First-principles data

According to r²SCAN, PdZn2O4 [Imma] has a Zn phonon band center of 181 cm-1, a Pd phonon band center of 267 cm-1 and an O phonon band center of 463 cm-1.